{"compound": "tetragonal Ce3Ni2B2N3", "space_group": "I4/mmm, no. 139", "method": "r²SCAN", "interband contribution to ε2 at 3 eV": 9.3, "interband contribution to ε2 at 5 eV": 5.6}